Calculated properties

Sr3Zn3Al2 (Cmcm) | r²SCAN | Re(ε) at 633 nm -5.1 | imaginary relative permittivity (2nk) at 633 nm 18
Y3IrGa3Sn2 (No. 189) | r²SCAN | Re(ε) at 633 nm 8.9 | imaginary relative permittivity (2nk) at 633 nm 23
Y2Zn7In (P-4m2) | r²SCAN | Re(ε) at 633 nm -2.2 | imaginary relative permittivity (2nk) at 633 nm 11
NiZn3 (No. 139) | r²SCAN | Re(ε) at 633 nm 0.46 | imaginary relative permittivity (2nk) at 633 nm 16
Sc2TiAuN (No. 123) | r²SCAN | Re(ε) at 633 nm 9.0 | imaginary relative permittivity (2nk) at 633 nm 21
Ba3Pt2Zn3 (No. 63) | r²SCAN | Re(ε) at 633 nm -7.1 | imaginary relative permittivity (2nk) at 633 nm 14
BaAg3S3 (No. 176) | r2SCAN+rVV10 | Re(ε) at 633 nm 2.8 | imaginary relative permittivity (2nk) at 633 nm 0.49
Co2AlGe (No. 123) | r²SCAN | Re(ε) at 633 nm 6.1 | imaginary relative permittivity (2nk) at 633 nm 12
Mn2FeF8 (No. 121) | r2SCAN+U | Re(ε) at 633 nm 1.8 | imaginary relative permittivity (2nk) at 633 nm 0.66
ordered Zr0.75Ti0.25Sb (No. 146) | r²SCAN | Re(ε) at 633 nm 6.4 | imaginary relative permittivity (2nk) at 633 nm 19
Sc2Sn (No. 194) | r²SCAN | Re(ε) at 633 nm 7.4 | imaginary relative permittivity (2nk) at 633 nm 18
Zr5Ge2Te2 (No. 64) | r²SCAN | Re(ε) at 633 nm 0.18 | imaginary relative permittivity (2nk) at 633 nm 16